Simulation summary

β-gallium oxide [C2/m], Ga-site Zn adjacent to Ga-site Mg, charge 0, spin 1, on the Ga site with 4 O at a mean 1.84 Å and the Ga site with 6 O at a mean 2.00 Å, about C1 symmetry, nucleus: O with 3 Ga at 1.86 to 2.00 Å, 2.49 Å from the atom with the most spin by r2SCAN on HSE06 geometries (remark: the ground state is unsure; in a test radical the isotropic part was over 25% off the all-electron value) => isotropic ¹⁷O hyperfine coupling a -19.8 MHz, axial ¹⁷O hyperfine coupling b (A∥ = a + 2b) -13.9 MHz
cyclo[CH(CH₃)CH₂CH₂CH₂CH₂] on ZrAl₃(110) (D0₂₃ phase), Al-terminated by rev-vdW-DF2 => zero-point energy change on adsorption -0.02 eV, net Bader charge on the adsorbate -0.10 e, work function change on adsorption (one adsorbate per 1.47 nm²) -0.17 eV, highest harmonic wavenumber of the adsorbate 2992 cm-1
gaseous Ti(OiPr)3, name: triisopropoxotitanium by binary-encounter-Bethe (BEB) theory on G0W0 levels//ωB97X-D3(BJ) (remark: not checked against measurements) => total electron-impact ionization cross section at 50 eV 33.6 Å², total electron-impact ionization cross section at 70 eV 36.0 Å², total electron-impact ionization cross section at 100 eV 35.4 Å², total electron-impact ionization cross section at 200 eV 28.5 Å², total electron-impact ionization cross section at 500 eV 17.0 Å², total electron-impact ionization cross section at 1000 eV 10.3 Å²
SiMe3F adsorbed on bare monoclinic HfO2(-111), not dissociated, surface concentration 0.76E14 cm-2 by r2SCAN+rVV10 (remark: at best metastable, as a reacted form is lower in r2SCAN+rVV10) => net Bader charge on the adsorbate 0.01 e, vacuum level shift on adsorption -0.88 eV
reaction Al(iPr-amd)Cl2* → Al(iPr-amd)Cl* + Cl* on Al/Cu-terminated η2-CuAl(001) (axes b < c < a), iPr-amd: N,N'-diisopropylacetamidinate by harmonic transition-state theory on r2SCAN+rVV10//rev-vdW-DF2 (remark: the same calculation in rev-vdW-DF2 missed its lab check on barriers) => log10 of the forward rate constant in s⁻¹ (200 °C) 12.2, log10 of the forward rate constant in s⁻¹ (300 °C) 12.3, log10 of the forward rate constant in s⁻¹ (400 °C) 12.3, log10 of the backward rate constant in s⁻¹ (300 °C, per site at unit coverages) 9.3, log10 of the reaction probability per collision from the gas (300 °C) 0.0
OH-terminated monoclinic ZrO₂(001) (7.5 bridging OH nm⁻²), band of the O-H stretch of hydrogen-bonded OH bonded to two Zr (3 modes per cell) at the reacting site before the step O-H* + MoO2Cl2 → O-MoO2Cl* + HCl, A_cell = 1.1 nm² by PBEsol (remark: such values missed their lab check in r2SCAN+rVV10) => harmonic wavenumber (intensity-weighted mean) 3313 cm-1
bare InAs(110), reaction SiH3(NiPr2) → SiH3* + NiPr2* (dissociative adsorption), 1.57 nm² cell by r2SCAN+rVV10 (remark: this method missed its lab check on barriers; a lower path may exist) => activation barrier (from the adsorbed state) 1.42 eV, transition-state energy (relative to the separated reactants) 0.61 eV, reverse barrier 0.67 eV, overall barrier (largest rise from any state to a later one) 1.42 eV
amorphous In-Ga-Zn-O (In:Ga:Zn = 2:1:2), O atom (bonded to 2 In, 1 Ga and 1 Zn at 1.91 to 2.28 Å), pristine, quenched model 7 by r2SCAN (remark: such values missed their lab check; a learned potential made the glass) => quadrupole coupling C_Q of ¹⁷O 1.77 MHz, field-gradient asymmetry η 0.69
AlAs (F-43m) with Be replacing 1.56% of the Al atoms (3.4×10²⁰ cm⁻³), periodically repeated neutral dopants, lattice constants fixed at the undoped r2SCAN values, no SOC by LAK on r2SCAN geometries (remark: not checked against measurements) => number of free holes per dopant 1
unsupported ultrathin film of rutile-phase SnO₂ (P42/mnm) consisting of 4 cation planes parallel to (110), oxygen added in peroxide form, 2 O per side in a 43 Å² (2×1) cell by r2SCAN+rVV10 (remark: not checked against measurements) => spacing between cation layers 1 and 2 (counted from the surface, mean of both faces) 3.334 Å, spacing between cation layers 2 and 3 (counted from the surface, mean of both faces) 3.358 Å
4H-SiC [P63mc], P on C's site next to P on Si's site, 4H polytype, charge +1, spin 1/2, on the hexagonal site of C and the quasi-cubic site of Si, about Cs symmetry, nucleus: Si with 4 C at 1.88 to 1.89 Å, 2.77 Å from the atom with the most spin, mean of 2 alike by DD-PBE0 on HSE06 geometries (remark: this charge is never the stable one; the isotropic part lacks core polarization) => isotropic ²⁹Si hyperfine coupling a -15.3 MHz, axial ²⁹Si hyperfine coupling b (A∥ = a + 2b) -1.17 MHz
α-quartz silica, Si-site P adjacent to Si-site P, total magnetic moment 0 μB for q = +2 and 1 μB for q = +1 by HSE06 (remark: one charge is never the lowest (negative U); the pair isn't bound at some charges; from an extrapolated curve; such values missed their lab check) => relaxation energy (charge +1, from the geometry of charge +2) 3.49 eV